The (001) surface of CaPtGe in P21/c (7.0 Å film) was studied in DFT (r2SCAN), where its mean distance to the nearest neighbour equals 2.566 Å, its distance between the film's outermost nuclei equals 5.783 Å and its shortest distance between two atoms equals 2.375 Å.
Within hybrid DFT (HSE06), the Sn3K2Te5 (100) surface in No. 12 (20.4 Å film) is found to have a mean distance to the nearest neighbour of 3.006 Å, a distance between the film's outermost nuclei of 19.36 Å and a shortest distance between two atoms of 2.733 Å.